Simulation summary

| Crystal | Symmetry | System | Functional | Result |
|---|---|---|---|---|
| TiNiP | P63/mmc | - | PBEsol | resistivity times mean free path, ρλ (in the basal plane) 12.47 10⁻¹⁶ Ω m²; resistivity times mean free path, ρλ (along c) 7.311 10⁻¹⁶ Ω m²; Poisson's ratio (Hill average) 0.304; longitudinal speed of sound in a polycrystal 7.043 km/s; transverse speed of sound in a polycrystal 3.738 km/s; elastic Debye temperature 531.1 K |
| SrIrCoSi2 | I-4m2 | - | PBEsol | resistivity times mean free path, ρλ (in the basal plane) 22.60 10⁻¹⁶ Ω m²; resistivity times mean free path, ρλ (along c) 14.48 10⁻¹⁶ Ω m²; Poisson's ratio (Hill average) 0.201; longitudinal speed of sound in a polycrystal 5.212 km/s; transverse speed of sound in a polycrystal 3.189 km/s; elastic Debye temperature 410.2 K |
| YRuZn | P-6m2 | - | PBEsol | resistivity times mean free path, ρλ (in the basal plane) 14.09 10⁻¹⁶ Ω m²; resistivity times mean free path, ρλ (along c) 18.19 10⁻¹⁶ Ω m² |
| TiNb2C2 | R-3m | - | PBEsol | resistivity times mean free path, ρλ (in the basal plane) 25.10 10⁻¹⁶ Ω m²; resistivity times mean free path, ρλ (along c) 25.46 10⁻¹⁶ Ω m²; Poisson's ratio (Hill average) 0.264; longitudinal speed of sound in a polycrystal 7.729 km/s; transverse speed of sound in a polycrystal 4.375 km/s; elastic Debye temperature 628.4 K |
| Ir2Si3 | P-3m1 | - | PBEsol | resistivity times mean free path, ρλ (in the basal plane) 15.08 10⁻¹⁶ Ω m²; resistivity times mean free path, ρλ (along c) 31.15 10⁻¹⁶ Ω m²; Poisson's ratio (Hill average) 0.365; longitudinal speed of sound in a polycrystal 5.366 km/s; transverse speed of sound in a polycrystal 2.473 km/s; elastic Debye temperature 340.6 K |
| PtAgCu | I4mm | cell parameters taken from AuAgCu | r2SCAN | resistivity times mean free path, ρλ (in the basal plane) 8.314 10⁻¹⁶ Ω m²; resistivity times mean free path, ρλ (along c) 13.10 10⁻¹⁶ Ω m² |
| Co2Si2Ge | P-3m1 | - | PBEsol | resistivity times mean free path, ρλ (in the basal plane) 19.36 10⁻¹⁶ Ω m²; resistivity times mean free path, ρλ (along c) 27.56 10⁻¹⁶ Ω m²; Poisson's ratio (Hill average) 0.330; longitudinal speed of sound in a polycrystal 6.488 km/s; transverse speed of sound in a polycrystal 3.267 km/s; elastic Debye temperature 473.0 K |
| MoSi2-type Ti2Zn | - | - | PBEsol | resistivity times mean free path, ρλ (in the basal plane) 9.446 10⁻¹⁶ Ω m²; resistivity times mean free path, ρλ (along c) 10.61 10⁻¹⁶ Ω m² |